Formula; Symmetry; Functional; Remark; Highest phonon wavenumber at q = 0 (without LO–TO splitting) [1/cm]
BaSbTe₃; P2₁2₁2₁; r2SCAN+rVV10; without LO-TO splitting; 158